Computed values

orthorhombic Ba2Sr3Pd(100) surface in Immm, film thickness 11.0 Å
functional: HSE06
remark: doubtful: it includes the strain energy of another functional's geometry
surface energy: 0.43 J/m²

hexagonal Sc6RhAs2(10-10) surface in P-62m, film thickness 19.0 Å
functional: r2SCAN
surface energy: 0.91 J/m²

rhombohedral SnGe3Se3Te(11-20) surface in R3m, film thickness 10.1 Å
functional: LDA
remark: doubtful: it includes the strain energy of another functional's geometry
surface energy: 0.47 J/m²

monoclinic Y4N2S2Se(010) surface in C2/m, film thickness 7.6 Å
functional: r2SCAN
surface energy: 1.20 J/m²

monoclinic MgPb4S4Se(100) surface in C2/m, film thickness 11.8 Å
functional: PBEsol
surface energy: 0.41 J/m²

hexagonal Zr2V3Pt(10-10) surface in P63/mmc, film thickness 13.2 Å
functional: r2SCAN
surface energy: 2.45 J/m²

rhombohedral Pd2Ni2Zn3(10-11) surface in R-3m, film thickness 10.5 Å
functional: HSE06
remark: doubtful: it includes the strain energy of another functional's geometry
surface energy: 1.36 J/m²

orthorhombic Sc7Co2S2(010) surface in Imm2, film thickness 6.8 Å
functional: PET-OMat-S (machine-learned potential)
surface energy: 1.68 J/m²

tetragonal BaAl2Te4(100) surface in P4/nbm, film thickness 8.4 Å
functional: HSE06
surface energy: 0.17 J/m²

hexagonal Zr4GeC2As(11-20) surface in P-6m2, film thickness 8.4 Å
functional: HSE03
remark: doubtful: it includes the strain energy of another functional's geometry
surface energy: 2.00 J/m²

cubic TiNiZnIn(110) surface in F-43m, film thickness 4.4 Å
functional: PET-OMat-S (machine-learned potential)
surface energy: 0.99 J/m²

monoclinic Cd2ZnSeTe2(010) surface in Cm, film thickness 4.4 Å
functional: HSE06
surface energy: 0.20 J/m²

hexagonal CaPt2(10-10) surface in P63/mmc, film thickness 4.6 Å
functional: SevenNet-l3i5 (machine-learned potential)
surface energy: 1.07 J/m²

CdZn4Te5 in I-4, (100) surface, 4.9 Å film
functional: r2SCAN+D3(BJ)+SOC
remark: doubtful: it includes the strain energy of another functional's geometry
surface energy: 0.56 J/m²

rhombohedral Hf2CSe(11-20) surface in R3m, film thickness 6.8 Å
functional: r2SCAN
surface energy: 2.15 J/m²

hexagonal TiFeP(10-10) surface in P-62m, film thickness 15.3 Å
functional: r2SCAN
remark: doubtful: the reference from which the result counts may be unsound
surface energy: 2.03 J/m²